DFT results

compound; symmetry; system; functional; remark; result
CoNiAlSi2; Cm; -; EV93; -; density of states within about 0.4 eV of the Fermi energy 0.245 states/eV per atom
PtNiGe2; Pm; +2.4% biaxial strain in the (100) plane, other dimensions held; r2SCAN; -; "density of states within about 0.4 eV of the Fermi energy 0.313 states/eV per atom; strain-induced change in total energy 17.20 meV/atom; average in-plane normal stress (+ tensile, − compressive) 7.426 GPa"
CaY3Al8; R3m; -2% biaxial strain in the (0001) plane; r2SCAN; -; "density of states within about 0.4 eV of the Fermi energy 0.495 states/eV per atom; strain-induced change in total energy 8.811 meV/atom; average in-plane normal stress (+ tensile, − compressive) -3.611 GPa"
MgTi3Fe8; R3m; -; BEEF-vdW; doubtful; "density of states within about 0.4 eV of the Fermi energy 0.861 states/eV per atom; spin polarization near the Fermi level -3.78 %; maximum site-projected spin moment 2.028 μB"
Fe3O8Pb2Y; P4/mmm, tetragonal; -; GAM; -; "density of states within about 0.4 eV of the Fermi energy 0.278 states/eV per atom; spin polarization near the Fermi level -50.99 %; maximum site-projected spin moment 3.947 μB"
C2Hf3Zr; C2/m, monoclinic; -; r2SCAN; -; "density of states within about 0.4 eV of the Fermi energy 0.532 states/eV per atom; configurational energy (R-3m ordering taken as zero) 0.195 meV/atom"
C18H8N4Te2; C2/m; at 1 GPa; HSE06+D3(BJ); -; density of states within about 0.4 eV of the Fermi energy 0.064 states/eV per atom
AgNi; Pmma, orthorhombic; spins alternating (100) planes; LDA; -; "density of states within about 0.4 eV of the Fermi energy 1.728 states/eV per atom; maximum site-projected spin moment 0.000 μB"
Au4Cr3Pt; P2/m, monoclinic; +2.4% uniaxial strain along [100]; PBEsol; -; "density of states within about 0.4 eV of the Fermi energy 0.670 states/eV per atom; maximum site-projected spin moment 3.370 μB; strain-induced change in total energy 3.856 meV/atom; uniaxial tensile stress (negative in compression) 3.531 GPa"
tantalum digermanide; Pnma, orthorhombic; -; SCAN; -; density of states within about 0.4 eV of the Fermi energy 0.450 states/eV per atom
BaLuP2O8; P-3m1; +1% biaxial strain in the (0001) plane; HSE06; -; "density of states within about 0.4 eV of the Fermi energy 0.675 states/eV per atom; strain-induced change in total energy 1.467 meV/atom; average in-plane normal stress (+ tensile, − compressive) 1.403 GPa"
CoNi4PdPt2Si4; Amm2, orthorhombic; -1% biaxial strain in the (001) plane; r2SCAN; -; "density of states within about 0.4 eV of the Fermi energy 0.316 states/eV per atom; strain-induced change in total energy 2.507 meV/atom; average in-plane normal stress (+ tensile, − compressive) -3.370 GPa"
Sn2Re2Se5Te3; P3m1; -; vdW-DF-C09; doubtful: the average over energy may be far from the value at the Fermi level itself, and can even change the other way; density of states within about 0.4 eV of the Fermi energy 0.568 states/eV per atom
W2Au10Zn3Pd; Amm2; -; r2SCAN; -; density of states within about 0.4 eV of the Fermi energy 0.441 states/eV per atom
Mo2ReS8Sn; Pm, monoclinic; -; r²SCAN+D3(BJ); -; "density of states within about 0.4 eV of the Fermi energy 0.272 states/eV per atom; energy per atom referenced to the Pmm2-ordered phase with 57% unlike pairs -7.973 meV/atom"
Bi4CrTe7; C2/m, monoclinic; -; MS-B86bl; -; "density of states within about 0.4 eV of the Fermi energy 0.251 states/eV per atom; spin polarization near the Fermi level 56.80 %; maximum site-projected spin moment 3.652 μB"
CrWZr10; P-1, triclinic; -0.8% biaxial strain in the (001) plane; r2SCAN; -; "density of states within about 0.4 eV of the Fermi energy 1.271 states/eV per atom; strain-induced change in total energy 1.335 meV/atom; average in-plane normal stress (+ tensile, − compressive) -1.337 GPa"
CCr3N5Ti3; P3m1, trigonal; -; AM05; -; "density of states within about 0.4 eV of the Fermi energy 0.643 states/eV per atom; spin polarization near the Fermi level 37.43 %; maximum site-projected spin moment 2.119 μB"
CHf4N2; P1, triclinic; P1 order with 75% unlike pairs; HISS; -; density of states within about 0.4 eV of the Fermi energy 0.228 states/eV per atom
MgMnSn; P4/nmm, tetragonal; spins alternating (100) planes; PBEsol; -; "density of states within about 0.4 eV of the Fermi energy 0.560 states/eV per atom; maximum site-projected spin moment 3.053 μB; ΔE vs. FM start -46.44 meV per Mn atom"
Hf8NiAu3; P4/mmm; on the lattice of Hf8NiCu3; PBEsol; -; density of states within about 0.4 eV of the Fermi energy 0.501 states/eV per atom
Fe5GaSn2; P4/mmm, tetragonal; -; r2SCAN; -; "density of states within about 0.4 eV of the Fermi energy 0.639 states/eV per atom; spin polarization near the Fermi level -53.96 %; maximum site-projected spin moment 2.931 μB"
HfNb3In2; P1; -2% biaxial strain in the (001) plane; HSE12+SOC; -; density of states within about 0.4 eV of the Fermi energy 0.483 states/eV per atom
Co4NiSi9W; R3m, rhombohedral; -1.2% uniaxial strain along [1-100]; PBEsol; -; "density of states within about 0.4 eV of the Fermi energy 0.335 states/eV per atom; strain-induced change in total energy 1.438 meV/atom; uniaxial tensile stress (negative in compression) -2.815 GPa"